DFT results

When α-Sn [Fd-3m] (+2.4% biaxial strain in the (001) plane, other dimensions held) is calculated with HSE (remark: doubtful), the calculated bandgap energy is 0.21 eV. As measured, unstrained Sn (α (gray tin), Fd-3m) has a band gap of 0.0 eV (zero-gap).

We ran GGA-PBEsol on Ga4AlBAs6 [No. 156] (keeping the Ga4AlBP6 lattice) and found that its calculated bandgap energy is 0.18 eV.

We ran HSE on BaCaAg2Te2F2 [No. 99] (external pressure of 3 GPa) and found that its calculated bandgap energy is 2.38 eV.

When In5GaP4As2 [No. 156] is calculated with HSE, the calculated bandgap energy is 0.75 eV.